Simulation summary

non-crystalline InGaZnO4, In atom (bonded to 5 O at 2.03 to 2.54 Å), defect-free, quenched sample 5 by LAK on r2SCAN geometries (remark: such values missed their lab check, which had only other elements; a learned potential made the glass) -> ¹¹⁵In nuclear quadrupole coupling constant (C_Q) 185 MHz
a-In–Ga–Zn–O with cation ratio In:Ga:Zn = 4:1:1, In atom (bonded to 5 O and 1 H; to 6 O without the defect; 2.13 Å from the defect) at an O vacancy holding two H (charge 0; as two H on metals; the missing O was bonded to 2 In, 1 Ga and 1 Zn; nearest metals Ga at 2.0 Å, In at 2.4 Å, Zn at 2.4 Å, In at 2.5 Å and In at 3.2 Å) by HSE06 on r2SCAN geometries (remark: such values missed their lab check, which had only other elements; a learned potential made the glass) -> ¹¹⁵In nuclear quadrupole coupling constant (C_Q) 249 MHz
a-In–Ga–Zn–O with cation ratio In:Ga:Zn = 1:3:2, In atom (bonded to 6 O; 3.35 Å from the defect) at an O vacancy holding one H (charge -1; as H on metal; the missing O was bonded to 2 Ga and 1 Zn; nearest metals Zn at 1.9 Å, Ga at 2.0 Å, Ga at 2.7 Å, Ga at 3.2 Å and In at 3.4 Å) by LAK on r2SCAN geometries (remark: such values missed their lab check, which had only other elements; a learned potential made the glass; metals trap two of the electrons, and in HSE06 such forms are almost never as stable as charge +1) -> ¹¹⁵In nuclear quadrupole coupling constant (C_Q) 351 MHz
a-In–Ga–Zn–O with cation ratio In:Ga:Zn = 3:1:2, In atom (bonded to 6 O at 2.11 to 2.26 Å), defect-free, quenched sample 7 by DFT-r2SCAN (remark: such values missed their lab check, which had only other elements; a learned potential made the glass) -> ¹¹⁵In nuclear quadrupole coupling constant (C_Q) 160 MHz, quadrupolar asymmetry 0.76
amorphous ternary oxide containing indium and gallium in a mole ratio of 3 to 1, In atom (bonded to 6 O; 3.98 Å from the defect) at an O vacancy holding one H (charge +1; as H on metal; the missing O was bonded to 2 In and 2 Ga; nearest metals Ga at 2.0 Å, In at 2.1 Å, Ga at 2.3 Å, In at 2.7 Å and Ga at 3.3 Å) by HSE06 on r2SCAN geometries (remark: such values missed their lab check, which had only other elements; a learned potential made the glass) -> ¹¹⁵In nuclear quadrupole coupling constant (C_Q) 167 MHz
non-crystalline In2O3, In atom (bonded to 5 O at 2.06 to 2.22 Å) (the lower in coupling of 2 such), defect-free, quenched sample 3 by LAK on r2SCAN geometries (remark: such values missed their lab check, which had only other elements; a learned potential made the glass) -> ¹¹⁵In nuclear quadrupole coupling constant (C_Q) -209 MHz
a-In–Ga–Zn–O with cation ratio In:Ga:Zn = 2:1:1, In atom (bonded to 5 O; to 6 O without the defect; 3.52 Å from the defect) at an O vacancy holding one H (charge +1; as H on metal; the missing O was bonded to 1 In and 2 Ga; nearest metals In at 1.9 Å, Ga at 2.4 Å, Ga at 2.7 Å, Zn at 3.2 Å and Zn at 3.3 Å) by DFT-r2SCAN (remark: such values missed their lab check, which had only other elements; a learned potential made the glass) -> ¹¹⁵In nuclear quadrupole coupling constant (C_Q) -203 MHz, quadrupolar asymmetry 0.59
a-In–Ga–Zn–O with cation ratio In:Ga:Zn = 3:1:1, In atom (bonded to 5 O; 3.74 Å from the defect) at an O vacancy holding one H (charge -1; as H on metal; the missing O was bonded to 2 In and 2 Zn; nearest metals Ga at 1.6 Å, In at 1.6 Å, Zn at 2.1 Å, Ga at 3.2 Å and Zn at 3.4 Å) by HSE06 on r2SCAN geometries (remark: such values missed their lab check, which had only other elements; a learned potential made the glass; it may ionize in a larger cell; metals trap two of the electrons, and in HSE06 such forms are almost never as stable as charge +1) -> ¹¹⁵In nuclear quadrupole coupling constant (C_Q) 332 MHz
amorphous ternary oxide containing indium and zinc in a mole ratio of 1 to 1, In atom (bonded to 6 O at 2.11 to 2.35 Å), defect-free, quenched sample 4 by LAK on r2SCAN geometries (remark: such values missed their lab check, which had only other elements; a learned potential made the glass) -> ¹¹⁵In nuclear quadrupole coupling constant (C_Q) -127 MHz
amorphous In-Ga-Zn oxide (In:Ga:Zn = 10:1:1), In atom (with a share of the trapped electrons; neighbours O at 2.12, 2.16, 2.16 and 2.16 Å; nearest metal Ga at 2.81 Å; 5.45 Å from the defect) at interstitial H (charge -1; as a hydroxyl; nearest metals In at 2.6 Å, Ga at 2.7 Å, In at 2.7 Å, In at 2.7 Å and In at 2.8 Å) by HSE06 on r2SCAN geometries (remark: such values missed their lab check, which had only other elements; a learned potential made the glass; it may ionize in a larger cell; metals trap two of the electrons, and in HSE06 such forms are almost never as stable as charge +1) -> ¹¹⁵In nuclear quadrupole coupling constant (C_Q) -149 MHz, quadrupolar asymmetry 0.51
a-In–Ga–Zn–O with cation ratio In:Ga:Zn = 2:3:1, In atom (bonded to 6 O at 2.07 to 2.53 Å), defect-free, quenched sample 1 by LAK on r2SCAN geometries (remark: such values missed their lab check, which had only other elements; a learned potential made the glass) -> ¹¹⁵In nuclear quadrupole coupling constant (C_Q) -183 MHz
a-In–Ga–Zn–O with cation ratio In:Ga:Zn = 4:2:3, In atom (bonded to 4 O; 3.37 Å from the defect) at an O vacancy (charge 0; the missing O was bonded to 2 In and 2 Zn; nearest metals In at 1.7 Å, In at 2.2 Å, Zn at 2.2 Å, Zn at 2.6 Å and In at 3.4 Å) by LAK on r2SCAN geometries (remark: such values missed their lab check, which had only other elements; a learned potential made the glass) -> ¹¹⁵In nuclear quadrupole coupling constant (C_Q) -322 MHz